compound	space group	system	functional	remark	result
cubic AlSb	F-43m	Sb-site Si in the core of the 30° Sb-core Shockley partial, Burgers vector 1/6⟨112⟩, line along ⟨110⟩, glide plane (111), core structure: glide set, with its core atoms paired along the line, one defect per 17.5 Å of line	r2SCAN meta-GGA	this method missed its lab check in Si; includes the potential of a charged line, which depends on the cell	defect–dislocation binding energy for q = -1, positive for attraction 0.37 eV
GaSb	F-43m	interstitial O at the Ga core of the 90° Shockley partial, Burgers vector 1/6⟨112⟩, line along ⟨110⟩, glide plane (111), core structure: glide set, with the double-period reconstruction, one defect per 17.3 Å of line	r2SCAN meta-GGA	this method missed its lab check in Si	defect–dislocation binding energy for q = 0, positive for attraction 1.06 eV
hexagonal GaN	P63mc	hydrogen on the nitrogen sublattice at a threading edge dislocation with b = 1/3⟨11-20⟩, Burgers vector 1/3⟨11-20⟩, line along [0001], glide plane (1-100), core structure: 8 ring, one defect per 10.4 Å of line	HSE06 on r²SCAN geometries	the same calculation in r2SCAN missed its lab check in Si; the clean core has a lower form, which was corrected for; the core shifts or is rebuilt, so it depends on the defects' spacing	E_b to the dislocation (E_b > 0 attractive), E_F − E_VBM = 0.65 eV 2.68 eV; E_b to the dislocation (E_b > 0 attractive), E_F − E_VBM = 2.84 eV 5.11 eV
InP	F-43m	interstitial H at the P core of the perfect 60° dislocation, Burgers vector 1/2⟨110⟩, line along ⟨110⟩, glide plane (111), core structure: glide set, with a 5/7 ring and a single period, one defect per 16.7 Å of line	HSE06 on r²SCAN geometries	the same calculation in r2SCAN missed its lab check in Si; includes the potential of a charged line, which depends on the cell	defect–dislocation binding energy for q = +1, positive for attraction 1.51 eV
AlN	P63mc	Si on Al's site at the perfect basal screw dislocation, Burgers vector 1/3⟨11-20⟩, line along ⟨11-20⟩, core structure: shuffle set, in the middle of a six-membered ring, one defect per 12.4 Å of line	r2SCAN meta-GGA	this method missed its lab check in Si	defect–dislocation binding energy for q = +1, positive for attraction 0.13 eV
cubic GaAs	F-43m	Be substituting for Ga at the Ga core of an intrinsic (vacancy-type) Frank partial, b = 1/3⟨111⟩, line direction ⟨110⟩, stacking fault on (111), lowest-energy core structure found, one defect per 16.0 Å of dislocation line	HSE06 on r²SCAN geometries	the same calculation in r2SCAN missed its lab check in Si; includes the potential of a charged line, which depends on the cell	E_b to the dislocation (E_b > 0 attractive), E_F − E_VBM = 0.1 eV 0.83 eV; E_b to the dislocation (E_b > 0 attractive), E_F − E_VBM = 1.22 eV 0.14 eV
hexagonal SiC	P63mc	S replacing C at the Si-core Frank partial of vacancy type, 4H polytype, b = 1/4[0001], line direction ⟨11-20⟩, fault plane (0001), lowest-energy core found, one defect every 12.3 Å along the line	HSE06 on r²SCAN geometries	the same calculation in r2SCAN missed its lab check in Si	defect–dislocation binding energy for q = +2, positive for attraction 1.78 eV; defect–dislocation binding energy for q = 0, positive for attraction 3.63 eV
cubic Ge	Fd-3m	substitutional Mn on the Ge site at the 90° Shockley partial dislocation, Burgers vector 1/6⟨112⟩, line along ⟨110⟩, glide plane (111), core structure: glide set, with the single-period reconstruction, one defect per 16.1 Å of line	dielectric-dependent r²SCAN hybrid on r²SCAN geometries	the same calculation in r2SCAN missed its lab check in Si; the clean core has a lower form, which was corrected for; an electronic state is unsure	dislocation binding energy with the Fermi level at the middle of the band gap, positive if attractive, defect charge -2 in the bulk and -1 at the dislocation core 1.17 eV